DFT results

## Y5As4S in I4/m
DFT-r2SCAN results
imaginary part of the interband dielectric function at 0.5 eV: 1.8
imaginary part of the interband dielectric function at 0.75 eV: 0.70
imaginary part of the interband dielectric function at 1 eV: 0.40
imaginary part of the interband dielectric function at 1.25 eV: 0.18
imaginary part of the interband dielectric function at 1.5 eV: 0.54
imaginary part of the interband dielectric function at 2 eV: 6.2